DFT results

Formula & Space group & System & Theory & Remark & Result \\
\hline
AlInGa2Sb4 & P3m1 & 2 + 2 superlattice & DFT-PBE & - & theoretical band gap Eg 0.00 eV \\
Sb2SSeTe & - & 2D sheet, bilayer, parallel stacking, Te over Sb & PBE+D3(BJ) & doubtful & valence band maximum below the vacuum level 5.81 eV \\
ScInN2 & P3m1 & 1 + 1 superlattice & PET-OMAD-S (machine-learned potential) & - & E_form -0.89 eV per atom \\
AlGaNAs & Pmm2 & - & DFT-PBE & - & volume 16.7 Å3/atom \\
InTe & - & 2D sheet, untwisted bilayer, Te facing a hollow of the other layer & r²SCAN+D3(BJ) & doubtful & E_vac − E_CBM 3.94 eV \\
LaCeBr6 & P-6 & - & DFT-PBE & - & E_form -2.04 eV per atom \\
ordered Hf0.5Zr0.25Ti0.25O2 & P-4m2 & superlattice, 2/2 stacking & GLLB-SC & doubtful & harmonic mean of the directional hole effective masses 2.771 m0 \\
Sb2SeTe2 & - & 2D sheet, parallel-stacked bilayer, Te on top of Te & SevenNet-l3i5+D3(BJ) (machine-learned potential) & - & bilayer E_bind per unit area 0.443 J/m² \\
ordered Cd0.25Hg0.25Zn0.5Se & P3m1 & superlattice, 2/2 stacking & PBE+D4 & doubtful: it includes the strain energy of another functional's geometry & E_form -0.49 eV per atom \\
NbVW2Ge4Si4 & Pmma & superlattice, 2/2 stacking & DFT-PBE & - & average bond length from Nb to its 10 closest atoms 2.704 Å \\
CuPt-ordered Ga2PAs & R3m & - & GFN1-xTB (tight binding) & - & volume 23.2 Å3/atom \\
CoNiSi2Ge2 & P4/mmm & 2 + 2 superlattice & DFT-PBE & - & volume 14.2 Å3/atom \\
InGaSSe & - & sheet, two layers, parallel, S over a hollow & PBE+D3(BJ) & doubtful & E_vac − E_CBM 4.04 eV \\
VWFe4Al2 & P4/mmm & superlattice, 1/1 stacking & DFT-PBE & - & total magnetic moment per atom 0.09 μB per atom \\
MnP-type PdGe & - & - & LAK & - & density of states within about 0.4 eV of the Fermi energy 0.252 states/eV per atom \\
CuGaSeS & I212121 & superlattice, 3/3 stacking & DFT-PBE & - & average bond length from S to its 4 closest atoms 2.335 Å \\